Cs$_{2}$UHfS$_{6}$ in R$\bar{3}$m, No. 166 by r2SCAN+rVV10 => electron occupation of the 3p subshell per sulfur atom 4.5, centre of gravity of the occupied S 3p states with respect to the top of the valence band -2.16 eV
C$_{14}$H$_{10}$CoN$_{8}$O$_{2}$ in C2/m, No. 12 by r2SCAN+rVV10 => electron occupation of the 2p subshell per nitrogen atom 3.1, centre of gravity of the occupied N 2p states with respect to the top of the valence band -4.89 eV, electron occupation of the 1s subshell per hydrogen atom 0.6, centre of gravity of the occupied H 1s states with respect to the top of the valence band -6.83 eV
Ca2InRhO6 in P21/c by r2SCAN => electron occupation of the 2p subshell per oxygen atom 5.0, centre of gravity of the occupied O 2p states with respect to the top of the valence band -2.80 eV
Rb$_{5}$Au$_{2}$OCl in Immm, No. 71 by r2SCAN+rVV10 => electron occupation of the 3p subshell per chlorine atom 5.8, centre of gravity of the occupied Cl 3p states with respect to the top of the valence band -4.11 eV